At the HSE06 + SOC level, free holes in Rb2CO3 (rubidium carbonate) [P21/c] (remark: The holes are so heavy that they may hop rather than move in bands, which the calculation assumes) shows a Seebeck coefficient at 900 K (doping 1e+18 per cm³) of 829 μV/K, a Seebeck coefficient at 900 K (doping 1e+19 per cm³) of 631 μV/K, a Seebeck coefficient at 900 K (doping 1e+20 per cm³) of 432 μV/K and a Seebeck coefficient at 900 K (doping 1e+21 per cm³) of 230 μV/K.
At the r²SCAN+U level, MnGe2F6 [P21/c] (at a temperature of 300 K) shows a median free path (heat carriers) of 6.0 nm, a median speed (heat carriers) of 1.7 km/s and a median lifetime (heat carriers) of 3.4 ps.